1. adsorbate-free W(110), Sn atom (bonded to 4 W of the surface) of reacted SnCl4 (split into Sn (on W) and 4 × Cl (on W)), 0.88 nm⁻² coverage: r²SCAN ΔSCF on r²SCAN+rVV10 geometries (remark: its lab check passed, but had no case like this; its calibration, in a metal, may not carry over; other products may be lower) core-level Sn 3d5/2 binding energy (from the Fermi level, calibrated to one measured line) 484.04 eV
2. monoclinic HfO₂(1̄11) hydroxylated to 2.3 bridged and 2.3 terminal OH groups/nm², Sn atom (in C6H18N3Sn; bonded to 3 N, and to 2 O of the surface) of the adsorbed product of the step O-H* + Sn(NMe2)4 → O-Sn(NMe2)3* + HNMe2, 0.76 nm⁻² coverage: r²SCAN ΔSCF on r²SCAN+rVV10 geometries (remark: its lab check passed, but had no case like this; its calibration, in a metal, may not carry over; the product may have lower forms) core-level Sn 3d5/2 binding energy (from the vacuum level of the adsorbate-free surface, calibrated to one measured line) 491.37 eV